Computed values

[VF₅(H₂O)]/[VF₅(H₂O)]⁻ redox pair in water by LC-ωPBE-D3(BJ)/SMD//B3LYP-D4 with no outer waters and a literature proton hydration energy (remark: the same calculation in ωB97M-V/SMD missed its lab check; the method's mean absolute error on like measurements is 0.44 V) -> standard reduction potential vs SHE 2.43 V
[TiOCl₂(OH)(H₂O)₂]⁻ + H⁺ + e⁻ ⇌ [TiCl₂(OH)₂(H₂O)₂]⁻ couple in water by PBE0-D3(BJ)/SMD//B3LYP-D4 with 12 explicit outer waters (remark: the method's mean absolute error on like measurements is 0.19 V) -> standard reduction potential vs SHE -0.11 V
addition of one electron and one H⁺ to [TiOF(H₂O)₄]⁺ to give [TiF(OH)(H₂O)₄]⁺ in aqueous solution by ωB97M-V/SMD//B3LYP-D4 with no outer waters (remark: this method missed its lab check; the method's mean absolute error on like measurements is 0.49 V) -> standard reduction potential vs SHE 0.15 V
[Cu(C₄H₄O₅)(H₂O)₅](aq) + e⁻ ⇌ [Cu(C₄H₄O₅)(H₂O)₂]⁻(aq) + 3 H₂O, ligand, in any protonation state: L-malate by r2SCAN-D4/SMD//B3LYP-D4 with 12 explicit outer waters (remark: the method's mean absolute error on like measurements is 0.30 V) -> standard reduction potential vs SHE -0.20 V
[Fe(C₃H₄N₂)(H₂O)₅]³⁺/[Fe(C₃H₄N₂)(H₂O)₅]²⁺ redox couple in water, ligand, in any protonation state: pyrazole by ωB97M-V/C-PCM//B3LYP-D4 with no outer waters and a literature proton hydration energy (remark: the same calculation in ωB97M-V/SMD missed its lab check) -> standard reduction potential vs SHE 2.34 V